Boltzmann equation in r²SCAN, with Au's mass set to 127.6 predicts that Y5AuTe4 (yttrium gold telluride) [I4/m] (temperature: 300, mass of: Au, mass: 127.6) (remark: without scattering by electrons; metallic, and in good metals electrons carry most of the heat; the lattice part leaves out scattering by electrons, so may be too high) has an average lattice thermal conductivity at room temperature (BTE, r2SCAN) with the atomic mass of one element changed of 9.04 W/(m·K), a largest principal value of the r2SCAN BTE lattice thermal conductivity tensor at room temperature with the mass of one element artificially altered of 12.60 W/(m·K), a lowest directional κL at room temperature (r2SCAN, phonon BTE, mass of one element altered) of 7.27 W/(m·K), a κL,max/κL,min at room temperature (r²SCAN, BTE, mass of one element modified) of 1.73, an orientationally averaged lattice thermal conductivity κl at room temperature with monoisotopic elements and mass substitution on one species (Peierls–Boltzmann equation, r2SCAN) of 9.19 W/(m·K) and a κL along a at room temperature (BTE, r2SCAN, one element's mass modified) of 7.27 W/(m·K).
Boltzmann equation in r²SCAN, with Mg's mass set to 65.4 predicts that MgZn2Te3 (magnesium zinc telluride) [Cc] (temperature: 300, mass of: Mg, mass: 65.4) has an average lattice thermal conductivity at room temperature (BTE, r2SCAN) with the atomic mass of one element changed of 10.72 W/(m·K), a largest principal value of the r2SCAN BTE lattice thermal conductivity tensor at room temperature with the mass of one element artificially altered of 11.41 W/(m·K), a lowest directional κL at room temperature (r2SCAN, phonon BTE, mass of one element altered) of 10.37 W/(m·K), a κL,max/κL,min at room temperature (r²SCAN, BTE, mass of one element modified) of 1.10, an orientationally averaged lattice thermal conductivity κl at room temperature with monoisotopic elements and mass substitution on one species (Peierls–Boltzmann equation, r2SCAN) of 10.98 W/(m·K) and an average frequency-normalised phonon broadening at room temperature from Boltzmann transport in r2SCAN with a modified mass for one element of 1.00 %.
Boltzmann equation in r²SCAN, with S's mass set to 79 gives Ba3Cr2S6 (barium chromium sulfide) [R-3c] (temperature: 300, mass of: S, mass: 79.0) (remark: without scattering by spins) an average lattice thermal conductivity at room temperature (BTE, r2SCAN) with the atomic mass of one element changed of 1.60 W/(m·K), a largest principal value of the r2SCAN BTE lattice thermal conductivity tensor at room temperature with the mass of one element artificially altered of 1.95 W/(m·K), a lowest directional κL at room temperature (r2SCAN, phonon BTE, mass of one element altered) of 1.43 W/(m·K), a κL,max/κL,min at room temperature (r²SCAN, BTE, mass of one element modified) of 1.37, an orientationally averaged lattice thermal conductivity κl at room temperature with monoisotopic elements and mass substitution on one species (Peierls–Boltzmann equation, r2SCAN) of 1.61 W/(m·K) and a κL along a at room temperature (BTE, r2SCAN, one element's mass modified) of 1.43 W/(m·K).
Boltzmann equation in r²SCAN+rVV10, with Cd's mass set to 24.3 gives CdSiN2 [Pna21] (temperature: 300, mass of: Cd, mass: 24.3) an average lattice thermal conductivity at room temperature (BTE, r2SCAN) with the atomic mass of one element changed of 41.71 W/(m·K), a largest principal value of the r2SCAN BTE lattice thermal conductivity tensor at room temperature with the mass of one element artificially altered of 44.59 W/(m·K), a lowest directional κL at room temperature (r2SCAN, phonon BTE, mass of one element altered) of 37.19 W/(m·K), a κL,max/κL,min at room temperature (r²SCAN, BTE, mass of one element modified) of 1.20, an orientationally averaged lattice thermal conductivity κl at room temperature with monoisotopic elements and mass substitution on one species (Peierls–Boltzmann equation, r2SCAN) of 42.29 W/(m·K) and an average frequency-normalised phonon broadening at room temperature from Boltzmann transport in r2SCAN with a modified mass for one element of 0.56 %.
Boltzmann equation in r²SCAN, with Ag's mass set to 63.5 predicts that AgCuZnSnSe4 [I-4] (temperature: 300, mass of: Ag, mass: 63.5) has an average lattice thermal conductivity at room temperature (BTE, r2SCAN) with the atomic mass of one element changed of 2.60 W/(m·K), a largest principal value of the r2SCAN BTE lattice thermal conductivity tensor at room temperature with the mass of one element artificially altered of 2.61 W/(m·K), a lowest directional κL at room temperature (r2SCAN, phonon BTE, mass of one element altered) of 2.57 W/(m·K), a κL,max/κL,min at room temperature (r²SCAN, BTE, mass of one element modified) of 1.02, an orientationally averaged lattice thermal conductivity κl at room temperature with monoisotopic elements and mass substitution on one species (Peierls–Boltzmann equation, r2SCAN) of 2.61 W/(m·K) and an average frequency-normalised phonon broadening at room temperature from Boltzmann transport in r2SCAN with a modified mass for one element of 4.24 %.
Boltzmann equation in r²SCAN, with Mg's mass set to 63.5 gives Mg3Ga2S6 (magnesium gallium sulfide) [R3] (temperature: 300, mass of: Mg, mass: 63.5) an average lattice thermal conductivity at room temperature (BTE, r2SCAN) with the atomic mass of one element changed of 6.13 W/(m·K), a largest principal value of the r2SCAN BTE lattice thermal conductivity tensor at room temperature with the mass of one element artificially altered of 6.14 W/(m·K), a lowest directional κL at room temperature (r2SCAN, phonon BTE, mass of one element altered) of 6.11 W/(m·K), a κL,max/κL,min at room temperature (r²SCAN, BTE, mass of one element modified) of 1.01, an orientationally averaged lattice thermal conductivity κl at room temperature with monoisotopic elements and mass substitution on one species (Peierls–Boltzmann equation, r2SCAN) of 6.23 W/(m·K) and an average frequency-normalised phonon broadening at room temperature from Boltzmann transport in r2SCAN with a modified mass for one element of 1.55 %.
Boltzmann equation in r²SCAN, with Zr's mass set to 47.9 predicts that MgZr4O9 (magnesium zirconium oxide) [C2/m] (temperature: 300, mass of: Zr, mass: 47.9) has an average lattice thermal conductivity at room temperature (BTE, r2SCAN) with the atomic mass of one element changed of 6.85 W/(m·K), an orientationally averaged lattice thermal conductivity κl at room temperature with monoisotopic elements and mass substitution on one species (Peierls–Boltzmann equation, r2SCAN) of 6.89 W/(m·K), an average frequency-normalised phonon broadening at room temperature from Boltzmann transport in r2SCAN with a modified mass for one element of 2.23 %, an off-diagonal share of the phonon thermal conductivity at room temperature from r2SCAN Boltzmann transport with one atomic species assigned a different mass of 13.87 %, a four-phonon scattering fraction for heat-carrying modes at room temperature from the Boltzmann transport equation with r2SCAN and an altered atomic mass for one element of 6.3 % and a phonon MFP at 50% κL accumulation at room temperature from the r2SCAN BTE with the atomic mass of one element modified of 18.2 nm.
Boltzmann equation in r²SCAN, with Zn's mass set to 24.3 predicts that ordered Mg0.5Zn0.5O [R-3m] (temperature: 300, mass of: Zn, mass: 24.3) has an average lattice thermal conductivity at room temperature (BTE, r2SCAN) with the atomic mass of one element changed of 21.04 W/(m·K), a largest principal value of the r2SCAN BTE lattice thermal conductivity tensor at room temperature with the mass of one element artificially altered of 21.81 W/(m·K), a lowest directional κL at room temperature (r2SCAN, phonon BTE, mass of one element altered) of 19.48 W/(m·K), a κL,max/κL,min at room temperature (r²SCAN, BTE, mass of one element modified) of 1.12, an orientationally averaged lattice thermal conductivity κl at room temperature with monoisotopic elements and mass substitution on one species (Peierls–Boltzmann equation, r2SCAN) of 21.87 W/(m·K) and an average frequency-normalised phonon broadening at room temperature from Boltzmann transport in r2SCAN with a modified mass for one element of 1.80 %.
Boltzmann equation in r²SCAN, with Ca's mass set to 157.2 gives calcium scandate (CaSc2O4) [Pnma] (temperature: 300, mass of: Ca, mass: 157.2) an average lattice thermal conductivity at room temperature (BTE, r2SCAN) with the atomic mass of one element changed of 5.42 W/(m·K), a largest principal value of the r2SCAN BTE lattice thermal conductivity tensor at room temperature with the mass of one element artificially altered of 9.20 W/(m·K), a lowest directional κL at room temperature (r2SCAN, phonon BTE, mass of one element altered) of 3.10 W/(m·K), a κL,max/κL,min at room temperature (r²SCAN, BTE, mass of one element modified) of 2.97, an orientationally averaged lattice thermal conductivity κl at room temperature with monoisotopic elements and mass substitution on one species (Peierls–Boltzmann equation, r2SCAN) of 5.49 W/(m·K) and an average frequency-normalised phonon broadening at room temperature from Boltzmann transport in r2SCAN with a modified mass for one element of 1.99 %.
Boltzmann equation in r²SCAN, with W's mass set to 96 gives Al2WO6 (aluminum tungsten oxide) [P42/mnm] (temperature: 300, mass of: W, mass: 96.0) an average lattice thermal conductivity at room temperature (BTE, r2SCAN) with the atomic mass of one element changed of 16.03 W/(m·K), a largest principal value of the r2SCAN BTE lattice thermal conductivity tensor at room temperature with the mass of one element artificially altered of 16.74 W/(m·K), a lowest directional κL at room temperature (r2SCAN, phonon BTE, mass of one element altered) of 14.60 W/(m·K), a κL,max/κL,min at room temperature (r²SCAN, BTE, mass of one element modified) of 1.15, an orientationally averaged lattice thermal conductivity κl at room temperature with monoisotopic elements and mass substitution on one species (Peierls–Boltzmann equation, r2SCAN) of 16.12 W/(m·K) and an average frequency-normalised phonon broadening at room temperature from Boltzmann transport in r2SCAN with a modified mass for one element of 1.46 %.
Boltzmann equation in r²SCAN, with Ga's mass set to 27 predicts that Ga2SiO5 [P-1] (temperature: 300, grain: 20, mass of: Ga, mass: 27.0) has an average lattice thermal conductivity at room temperature (BTE, r2SCAN) with the atomic mass of one element changed of 11.19 W/(m·K), a largest principal value of the r2SCAN BTE lattice thermal conductivity tensor at room temperature with the mass of one element artificially altered of 12.95 W/(m·K), a lowest directional κL at room temperature (r2SCAN, phonon BTE, mass of one element altered) of 9.67 W/(m·K), a κL,max/κL,min at room temperature (r²SCAN, BTE, mass of one element modified) of 1.34, an orientationally averaged lattice thermal conductivity κl at room temperature with monoisotopic elements and mass substitution on one species (Peierls–Boltzmann equation, r2SCAN) of 11.22 W/(m·K) and an average frequency-normalised phonon broadening at room temperature from Boltzmann transport in r2SCAN with a modified mass for one element of 1.45 %.
Boltzmann equation in r²SCAN, with Zn's mass set to 28 predicts that wurtsalt ZnZrN2 [P3m1] (temperature: 300, grain: 2, mass of: Zn, mass: 28.0) has an average lattice thermal conductivity at room temperature (BTE, r2SCAN) with the atomic mass of one element changed of 9.61 W/(m·K), a largest principal value of the r2SCAN BTE lattice thermal conductivity tensor at room temperature with the mass of one element artificially altered of 9.89 W/(m·K), a lowest directional κL at room temperature (r2SCAN, phonon BTE, mass of one element altered) of 9.05 W/(m·K), a κL,max/κL,min at room temperature (r²SCAN, BTE, mass of one element modified) of 1.09, an orientationally averaged lattice thermal conductivity κl at room temperature with monoisotopic elements and mass substitution on one species (Peierls–Boltzmann equation, r2SCAN) of 9.76 W/(m·K) and an average frequency-normalised phonon broadening at room temperature from Boltzmann transport in r2SCAN with a modified mass for one element of 3.60 %.
Boltzmann equation in r²SCAN, with Ca's mass set to 138.9 gives CaPtTeO6 [P312] (temperature: 300, mass of: Ca, mass: 138.9) an average lattice thermal conductivity at room temperature (BTE, r2SCAN) with the atomic mass of one element changed of 11.66 W/(m·K), a largest principal value of the r2SCAN BTE lattice thermal conductivity tensor at room temperature with the mass of one element artificially altered of 14.65 W/(m·K), a lowest directional κL at room temperature (r2SCAN, phonon BTE, mass of one element altered) of 5.66 W/(m·K), a κL,max/κL,min at room temperature (r²SCAN, BTE, mass of one element modified) of 2.59, an orientationally averaged lattice thermal conductivity κl at room temperature with monoisotopic elements and mass substitution on one species (Peierls–Boltzmann equation, r2SCAN) of 11.97 W/(m·K) and an average frequency-normalised phonon broadening at room temperature from Boltzmann transport in r2SCAN with a modified mass for one element of 0.61 %.
Boltzmann equation in r²SCAN+rVV10, with Te's mass set to 79 gives La2TeS2 [P-3m1] (temperature: 300, mass of: Te, mass: 79.0) an average lattice thermal conductivity at room temperature (BTE, r2SCAN) with the atomic mass of one element changed of 4.84 W/(m·K), a largest principal value of the r2SCAN BTE lattice thermal conductivity tensor at room temperature with the mass of one element artificially altered of 4.88 W/(m·K), a lowest directional κL at room temperature (r2SCAN, phonon BTE, mass of one element altered) of 4.76 W/(m·K), a κL,max/κL,min at room temperature (r²SCAN, BTE, mass of one element modified) of 1.03, an orientationally averaged lattice thermal conductivity κl at room temperature with monoisotopic elements and mass substitution on one species (Peierls–Boltzmann equation, r2SCAN) of 4.87 W/(m·K) and an average frequency-normalised phonon broadening at room temperature from Boltzmann transport in r2SCAN with a modified mass for one element of 1.30 %.
Boltzmann equation in r²SCAN, with Cd's mass set to 65.4 predicts that BeCdSi2As4 [I-4] (temperature: 300, mass of: Cd, mass: 65.4) has an average lattice thermal conductivity at room temperature (BTE, r2SCAN) with the atomic mass of one element changed of 21.79 W/(m·K), a largest principal value of the r2SCAN BTE lattice thermal conductivity tensor at room temperature with the mass of one element artificially altered of 23.03 W/(m·K), a lowest directional κL at room temperature (r2SCAN, phonon BTE, mass of one element altered) of 19.31 W/(m·K), a κL,max/κL,min at room temperature (r²SCAN, BTE, mass of one element modified) of 1.19, an orientationally averaged lattice thermal conductivity κl at room temperature with monoisotopic elements and mass substitution on one species (Peierls–Boltzmann equation, r2SCAN) of 22.24 W/(m·K) and an average frequency-normalised phonon broadening at room temperature from Boltzmann transport in r2SCAN with a modified mass for one element of 0.50 %.
Boltzmann equation in r²SCAN, with Hg's mass set to 112.4 predicts that Cu2HgIn2S5 [Cm] (temperature: 300, mass of: Hg, mass: 112.4) (remark: without scattering by electrons) has an average lattice thermal conductivity at room temperature (BTE, r2SCAN) with the atomic mass of one element changed of 2.05 W/(m·K), a largest principal value of the r2SCAN BTE lattice thermal conductivity tensor at room temperature with the mass of one element artificially altered of 2.62 W/(m·K), a lowest directional κL at room temperature (r2SCAN, phonon BTE, mass of one element altered) of 1.70 W/(m·K), a κL,max/κL,min at room temperature (r²SCAN, BTE, mass of one element modified) of 1.54, an orientationally averaged lattice thermal conductivity κl at room temperature with monoisotopic elements and mass substitution on one species (Peierls–Boltzmann equation, r2SCAN) of 2.05 W/(m·K) and a κL along a at room temperature (BTE, r2SCAN, one element's mass modified) of 1.75 W/(m·K).